First-principles data

r2SCAN meta-GGA gives ScRuRh$_2$B in P4/mmm, No. 123 an absolute value of eQV_zz/h at the boron nucleus of 0.174 MHz and a frequency of the uppermost B NQR line of 0.087 MHz. r²SCAN+U predicts that CaMnGe2O7 in C2 has an absolute value of eQV_zz/h at the manganese nucleus of 46.0 MHz, a frequency of the uppermost Mn NQR line of 13.8 MHz, a Ge-site V$_{zz}$ of 5.92 ×10²¹ V/m², an EFG asymmetry (Ge) of 0.86, an absolute value of eQV_zz/h at the germanium nucleus of 28.1 MHz and a frequency of the uppermost Ge NQR line of 4.39 MHz.